DFT results

We ran r²SCAN molecular dynamics on the recoil ejection of Mg from the surface of bare MgO(100) slab (single trajectory, 18.21 eV given to the Mg 0.04 Å lower than the top atom of the slab (5 Mg-O bonds to the surface), directed 50° off the outward normal along a random unobstructed azimuth, 1.41 nm² lateral cell, 0 K) and found that its highest force resisting the escape of Mg from the surface is 3.44 eV/Å, its outward z-displacement of Mg at max. force is 2.06 Å, its exit angle relative to the surface normal as the magnesium breaks free is 63 deg, its kinetic energy of the outgoing magnesium atom transverse to the surface normal as it comes free is 0.88 eV, its total kinetic energy of the slab atoms at the moment the Mg comes clear is 2.24 eV and its maximum substrate atom displacement at the moment of Mg escape is 2.70 Å.